Calculated properties

At the r2SCAN+D4 level, orthorhombic La$_2$AgCuSe$_4$ (Pma2) shows an electron effective mass of 0.40 electron masses.
According to GGA-PBEsol, monoclinic Li$_3$Al$_2$GaO$_6$ (C2/m) has an electron effective mass of 0.51 electron masses.
According to GLLB-SC, a sheet of ZrGeTe4 (Cmc21) (1 layer) has an electron effective mass of 0.49 electron masses.
At the GGA-PBEsol level, orthorhombic lanthanum lutetium oxide (Imma) shows an electron effective mass of 0.78 electron masses.